{"compound": "Ti4Zn", "space_group": "I4/mmm", "system": "+2.4% biaxial strain in the (100) plane", "method": "MACE-MPA-0 (machine-learned potential)", "E_strain [meV per atom]": 11.83, "mean in-plane stress (negative in compression) [GPa]": 4.629}
{"compound": "Sn2Si3Ge3", "space_group": "Pm", "system": "+1% uniaxial strain along [001]", "method": "SevenNet-0 (machine-learned potential)", "E_strain [meV per atom]": 0.383, "tension-positive uniaxial stress [GPa]": 0.494}
{"compound": "WMo2STe3Se2", "space_group": "Cm", "system": "-3% biaxial strain in the (001) plane", "method": "BEEF-vdW", "E_strain [meV per atom]": 24.01, "mean in-plane stress (negative in compression) [GPa]": -5.302}
{"compound": "tetragonal ordered BeS0.5Se0.5", "space_group": "P-4m2", "system": "uniaxially strained by -1.6% along [110]", "method": "PBEsol+D3(BJ)", "E_strain [meV per atom]": 1.430, "tension-positive uniaxial stress [GPa]": -1.734}
{"compound": "tetragonal MgIn2SnAs4", "space_group": "I-42m", "system": "+1% isotropic strain within the (001) plane", "method": "r²SCAN", "E_strain [meV per atom]": 1.246, "mean in-plane stress (negative in compression) [GPa]": 0.704}
{"compound": "monoclinic SrPdO3", "space_group": "C2/m", "system": "+1% isotropic strain within the (010) plane", "method": "r²SCAN", "E_strain [meV per atom]": 1.905, "mean in-plane stress (negative in compression) [GPa]": 2.217}
{"compound": "rhombohedral PtS2", "space_group": "R-3m", "system": "-3.6% isotropic strain within the (0001) plane", "method": "rev-vdW-DF2", "E_strain [meV per atom]": 32.51, "mean in-plane stress (negative in compression) [GPa]": -7.429}
{"compound": "monoclinic SrHfV2O8", "space_group": "C2/m", "system": "uniaxially strained by -1.5% along [001]", "method": "PET-OMat-S (machine-learned potential)", "E_strain [meV per atom]": 0.866, "tension-positive uniaxial stress [GPa]": -1.137}
{"compound": "monoclinic Zn2CdHgS3Se", "space_group": "Pm", "system": "-2.4% isotropic strain within the (001) plane", "method": "r²SCAN", "E_strain [meV per atom]": 8.276, "mean in-plane stress (negative in compression) [GPa]": -2.396}
{"compound": "cubic BAs", "space_group": "F-43m", "system": "+0.8% uniaxial strain along [110]", "method": "mBEEF", "E_strain [meV per atom]": 0.842, "tension-positive uniaxial stress [GPa]": 2.581}
{"compound": "tetragonal SrMgAg5", "space_group": "I-4m2", "system": "uniaxially strained by -1.5% along [001]", "method": "PET-OMAD-S (machine-learned potential)", "E_strain [meV per atom]": 1.512, "tension-positive uniaxial stress [GPa]": -1.609}
{"compound": "rhombohedral Cs2SnHgBr6", "space_group": "R-3", "system": "(0001) biaxial strain, ε∥ = +3.6%, ε⊥ = 0", "method": "PBEsol", "E_strain [meV per atom]": 15.05, "mean in-plane stress (negative in compression) [GPa]": 1.716}